At the transition-state theory on optB88-vdW//r²SCAN+rVV10 level, the reaction [C2H2N3]H* + MoCl5 → [C2H2N3]MoCl4* + HCl at a full inhibitor layer of 1,2,4-triazole (bound by triazole + OH* → C2H2N3* + H2O; 2.7 per nm²) on amorphous Al2O3 with 7.2 OH per nm² (1.11 nm² cell, gas at 10 Pa) (remark: not checked against measurements; one patch of a glass that a learned potential made; the slab has a lower form; with estimated vibrations) shows a log10(net TOF / s⁻¹) at 250 °C, without competing reactions of -13.3, a log10(net TOF / s⁻¹) at 400 °C, without competing reactions of -8.2 and a log10(net TOF / s⁻¹) at 550 °C, without competing reactions of -6.7.

According to transition-state theory on r²SCAN+rVV10, the reaction O-H* + RuO4 → O-RuO3(OH)* at a full inhibitor layer of (dimethylamino)trimethylsilane (bound by SiMe3(NMe2) + H* → SiC3H9* + C2H7N; 2.8 per nm²) on amorphous SiO2 surface with an OH density of 4.1 nm⁻² (A = 1.45 nm², P = 10 Pa) (remark: not checked against measurements; one patch of a glass that a learned potential made; the product can fall back, so it assumes a further step that takes 1 s; the slab has a lower form; with estimated vibrations) has a log10(net TOF / s⁻¹) at 150 °C, without competing reactions of -27.3, a log10(net TOF / s⁻¹) at 250 °C, without competing reactions of -24.4 and a log10(net TOF / s⁻¹) at 350 °C, without competing reactions of -22.4.